Computed values

Q: What does rVV10 give for a 2D sheet of InSb$_3$S$_2$Te$_4$ [P1] (1L)?
A: The electron affinity is 5.0 eV.

Q: What does N12 give for a 2D sheet of zirconium disulfide (ZrS$_2$) [R$\bar{3}$m] (5 ML)?
A: The electron affinity is 5.2 eV.

Task: estimate the LDA result for a 2D sheet of In$_2$Al$_2$S$_3$Se (remark: doubtful).
Answer: electron affinity 4.3 eV

Q: What does WC give for the (010) surface of Ag2HgGeS3Te [Cm] (8.0 Å film)?
A: The electron affinity is 4.4 eV.